compound  system  functional  spin magnetic moment within the atom-centered spheres of the OH at 54.62 fs into the trajectory [μB]  spin magnetic moment within the atom-centered spheres of the OH at 65.12 fs into the trajectory [μB]
rearranged form of hydroxylated hexagonal La2O3(0001), with OH  recoil ejection of OH from the surface, recoil: 6.239 eV to whole OH, direction: outward normal, O-La bonds to surface: 2, depth of group's O below highest atom: 0.76 Å, cell: 1.20 nm², temperature: 0 K, one trajectory  r2SCAN molecular dynamics  0.00  0.00